compound	symmetry	functional	mass per unit volume [g/cm3]	mean NN distance [Å]	lattice constant a [Å]	b [Å]	unit-cell parameter c [Å]	angle between the a and c axes of the conventional cell [degrees]
PtIrGeSi	Pm	DFT-PBEsol	13.39	2.438	5.509	3.600	6.103	90.19